Computed values

| compound | space group | system | theory | result |
|---|---|---|---|---|
| V3N2 | R-3c | (0001)-oriented surface, 7.1 Å film | PBEsol+DMFT | largest lasting magnetic moment of any d shell in the paramagnetic regime 0.363 μ_B; largest instantaneous d-shell magnetic moment 1.806 μ_B; quasiparticle mass enhancement 1/Z 1.397 |
| Mg2TiGa | P4/mmm | neutral gallium-on-magnesium antisite defect (GaMg), 32-atom cell | PBEsol+DMFT | largest lasting magnetic moment of any d shell in the paramagnetic regime 0.477 μ_B; largest instantaneous d-shell magnetic moment 1.806 μ_B |